Computed values

Ba$_{5}$V$_{5}$O$_{14}$ (P$\bar{3}$m1, #164), Cr-on-vanadium substitution (site 2 of 3), 1 in 5 | HSE06 (remark: doubtful) | M$_{tot}$ per cell: 5.958 μ_B | maximum site-projected spin moment: 2.830 μ_B